At the DFT-r2SCAN level, NbMnGa2 (P4/mmm) shows a Drude plasma frequency of 3.67 eV, a r.m.s. Fermi speed of 5.23 ×10⁵ m/s, a ρ0λ product of 20.3 ×10⁻¹⁶ Ω m², a minimum plasma frequency of 3.40 eV, a maximum plasma frequency of 4.16 eV and a resistivity × MFP along the best axis of 15.6 ×10⁻¹⁶ Ω m².

According to DFT-r2SCAN, VCr2Ge (vanadium chromium germanide) (P4_2/mmc) has an absorption cross section per unit volume of a small sphere in water from 400 to 700 nm of 10 μm²/μm³ and an absorption cross section per unit volume of a small sphere in water from 700 to 1350 nm of 3.3 μm²/μm³.